orthorhombic Pb2Hg2SeSTe2 (#25) was studied in DFT (PBEsol), where its crystal density equals 6.902 g/cm³, its avg. NN distance r_NN equals 2.731 Å, its unit-cell edge length a equals 4.851 Å, its unit cell dimension b equals 8.873 Å, its unit-cell parameter c equals 6.607 Å and its average Pb-site bond length (4 nearest neighbors) equals 2.988 Å.
Within optB88-vdW, Sn2PtTe6 (P-3m1) (remark: doubtful) is found to have a mean density of states in a window of roughly ±0.2 eV centred on E_F of 0.516 states/eV per atom.
Within MACE-MPA-0 (machine-learned potential), Pb2SSe (P4/mmm) (+3% uniaxial strain along [001]) is found to have a minimum optical phonon frequency ω_min at the Γ point (imaginary modes negative) of -71.09 cm-1.
orthorhombic TiHf2ZrSi4 (#47) was studied in DFT (PBE), where its mean density of states in a window of roughly ±0.2 eV centred on E_F equals 0.469 states/eV per atom.
hexagonal ReTe2 (#194) was studied in MACE-MPA-0 (machine-learned potential) (remark: doubtful: it includes the strain energy of another functional's geometry), where its energy difference ΔE with respect to the R3m phase equals -3.82 meV/atom.
cubic TiS2 (Fd-3m) (at 4 GPa) was studied in PET-OMAD-S (machine-learned potential) (remark: without LO-TO splitting), where its maximum zone-center phonon frequency (no LO-TO splitting) equals 389 cm-1.
Within DFT (PBEsol), K2WCl6 (Fm-3m) (at 1 GPa) is found to have an electronic DOS g(E_F) of 1.131 states/eV per atom.
Within PET-OMat-S (machine-learned potential), tetragonal LaYGa2O6 (#123) (remark: without LO-TO splitting) is found to have a maximum zone-center phonon frequency (no LO-TO splitting) of 757 cm-1.
10H-ZnS (+1.6% biaxial strain in the (0001) plane) was studied in DFT-LDA, where its calculated minimum direct band gap equals 2.022 eV. Experiment gives unstrained ZnS (zincblende, F-43m) a band gap of 3.68 eV (300 K).
CsCl-type TiNi (at 7.5 GPa) was studied in rSCAN (remark: doubtful: it includes the strain energy of another functional's geometry), where its enthalpy relative to the P-6m2 phase equals -304.0 meV/atom.
Within PBE+D3, monoclinic ordered Ge0.5Si2.5N4 (#6) (+1.5% uniaxial strain along [010]) is found to have a calculated minimum direct band gap of 3.955 eV.
Ti4SSe6Te (P3m1) was studied in PBE+D3(BJ), where its cell volume per atom equals 20.8 Å³ per atom.